Simulation summary

## ordered Si0.5Ge0.5 [F-43m, cubic], primary knock-on germanium atom, PKA bonded to 4 Si, 144-atom supercell, T = 0 K, recoil about 3° off [-1-1-1] and 3° from the direction to a bonded neighbor, impact parameter 0.1 Å with the Si atom 2.4 Å ahead, single trajectory at a PKA energy of 11.9 eV
r2SCAN molecular dynamics results
potential energy over the perfect crystal's (at 7.07 fs): 1.34 eV
potential energy over the perfect crystal's (at 9.2 fs): 2.32 eV
potential energy over the perfect crystal's (at 13.92 fs): 4.44 eV
potential energy over the perfect crystal's (at 19.23 fs): 4.49 eV
potential energy over the perfect crystal's (at 26.51 fs): 3.81 eV
potential energy over the perfect crystal's (at 40.28 fs): 5.29 eV

## silicon carbide [F-43m, cubic], primary knock-on carbon atom, PKA bonded to 4 Si, 184-atom supercell, T = 0 K, recoil about 3° off [111] and 68° from the direction to a bonded neighbor, impact parameter 1.6 Å with the Si atom 3.2 Å ahead, single trajectory at a PKA energy of 20.6 eV
r²SCAN results
remark: not checked against measurements
potential energy over the perfect crystal's (at the trajectory's highest frame): 17.49 eV